Calculated properties

Crystal & Symmetry & Case & Method & Remark & Result & lab value \\
\hline
HgCu2SiS3Se (010) surface & Cm, #8 & 3.9 Å film & HSE12s+SOC & - & calculated band gap 2.26 eV & - \\
Co3Se4O10Cl2 & C2/m, #12 & Ga at the Co position (Ga_Co) (site 1 of 2), 1 in 6 & vdW-DF2 & doubtful: the cells may be in different spin or electronic states, so their differences needn't come from the stated change & net spin magnetic moment per cell 14 Bohr magnetons & - \\
Ag2PdO2 (silver palladium oxide) & C2/m, #12 & - & r2SCAN+rVV10 & doubtful: it includes the strain energy of another functional's geometry & heat of formation -0.32 eV/atom & - \\
AgAlTe2 & I-42d & - & DFT (r2SCAN) & - & cell parameter a 6.374 angstrom; c-axis length 12.10 angstrom & a = 6.309, c = 11.85 Å (chalcopyrite, 298 K) \\
ordered ScZrSe0.5S2.5 & Pm, #6 & - & DFT (LDA) & doubtful: it includes the strain energy of another functional's geometry & heat of formation -1.86 eV/atom & - \\
Ba-Mg-Ag-Au compound BaMg6Ag3Au & P-6m2, #187 & - & DFT (r2SCAN) & - & calculated band gap 0.00 eV & - \\
K2HgTe2 (potassium mercury telluride) & C2/m, #12 & - & MACE-MPA-0+D3(BJ) (machine-learned potential) & - & volume per atom 42.0 Å³ per atom & - \\
half-Heusler TiPtGe & F-43m & - & SevenNet-0 (machine-learned potential) & - & volume per atom 17.9 Å³ per atom & - \\
Cd8S7Se & Pmm2 & neutral S-on-Cd antisite (site 5 of 6), 32-atom cell & DFT (r2SCAN) & - & calculated largest spacing between adjacent energy levels near the Fermi level 1.027 eV; calculated highest occupied to lowest unoccupied eigenvalue gap 1.027 eV & - \\
ZrTiAs2Te2 & Imm2 & neutral As-on-Ti antisite, 30-atom cell & DFT (r2SCAN) & - & average outward movement of the atoms coordinating the defect site 0.090 angstrom; maximum host-atom displacement 0.141 angstrom & - \\
BaZrN2 & I-42d & - & vdW-DF-C09 & doubtful: it includes the strain energy of another functional's geometry & heat of formation -1.65 eV/atom & - \\
MoVS3Se & - & I substituting for S (site 2 of 3) in a sheet, 16.7% I & MGGAC & - & DOS near EF (about ±0.4 eV) 0.356 states/eV per atom & - \\
Hf5Ta2C7 (hafnium tantalum carbide) & C2/m, #12 & N at the C position (N_C) (site 4 of 4), 1 in 21 & DFT (r2SCAN) & doubtful & substitution energy -1.83 eV & - \\
Ti2Zr2MoC5 & R3m & Lu substituting for Zr (site 1 of 2), 1 in 8 & r2SCAN+SOC & - & DOS near EF (about ±0.4 eV) 0.229 states/eV per atom & - \\
ordered Al0.75Ga0.25As & P-43m, #215 & - & DFT (r2SCAN) & - & empirically estimated Vickers hardness 6.877 GPa; longitudinal sound velocity vl (polycrystalline) 5.771 km/s; transverse wave speed cT in a polycrystalline solid 3.336 km/s; elastic-constant Debye temperature TD 388.6 K & - \\
FeNb2O6 & C2/m & (010) surface, 5.6 Å film & DFT (r2SCAN) & - & largest single-site spin moment (m_max) 3.528 Bohr magnetons & - \\
Zn3Al & P4/mmm & (110) surface, 5.9 Å film & DFT (PBEsol) & doubtful & DOS near EF (about ±0.2 eV) 0.460 states/eV per atom & - \\
Nb-V-Mo compound NbVMo3 & C2/c, #15 & Fe at the Mo position (Fe_Mo) (next to 7 Mo, 6 Nb and 1 V), 1 in 18 & hybrid DFT (HSE06) & doubtful: it includes the strain energy of another functional's geometry & substitution energy 2.21 eV & - \\
W-Fe-Al compound WFe2Al & P4/mmm, #123 & (110) slab, 8.1 Å film & DFT (r2SCAN) & - & DOS near EF (about ±0.2 eV) 0.519 states/eV per atom & - \\
Mg3N2 & P63/mmc & (10-10) surface, 6.0 Å film & HSE12 & - & ionization energy 4.11 eV & - \\
1T-VSe2 & P-3m1, #164 & Br at the Se position (Br_Se), 1 in 18 & PBEsol+DMFT & - & largest local d moment surviving at long times in the paramagnet 0.768 Bohr magnetons; largest instantaneous d-electron local moment 2.004 Bohr magnetons & - \\
In2MnZr2S6 (indium manganese zirconium sulfide) & C2/m, #12 & - & DFT (r2SCAN) & not the ground state & volume per atom 24.1 Å³ per atom & - \\
Ba2TiRuO6 (barium titanium ruthenium oxide) & Cmmm, #65 & K at the Ba position (K_Ba), 1 in 6 & r2SCAN+D3(BJ) & - & DOS near EF (about ±0.4 eV) 0.168 states/eV per atom; degree of spin polarisation around EF -70.55 %; net spin magnetic moment per cell 7 Bohr magnetons; largest single-site spin moment (m_max) 1.400 Bohr magnetons & - \\
Pd-Ag compound Pd13Ag3 & Amm2, #38 & neutral Pd vacancy (V_Pd) (site 3 of 7), 32-atom cell, Pd-rich & AM05 & doubtful: it includes the strain energy of another functional's geometry & energy of formation 1.80 eV & - \\